Calculated properties

* bare Mo(110) vs. amorphous Si3N4, NH2 and NH densities 4.3 and 4.3 nm⁻², initial uptake of MoCl5 after the inhibitor bis(dimethylamino)dimethylsilane (100 Pa; a full layer wherever it stays), at 10 Pa precursor: transition-state theory on optB88-vdW//r²SCAN+rVV10 (no better than guessing on published processes) (remark: r2SCAN+rVV10 missed its lab check on sticking probabilities; first steps on ideal surfaces, not a film's selectivity; one patch of a glass that a learned potential made; the slab has a lower form; this approach missed its lab check on selectivity; uptake on Mo(110) is rough; uptake on Si3N4 may be too high) log10 of the uptake rate on Mo(110) over that on Si3N4 (250 °C) 0.0, log10 of the uptake rate on Mo(110) over that on Si3N4 (400 °C) 0.0, log10 of the uptake rate on Mo(110) over that on Si3N4 (550 °C) 0.4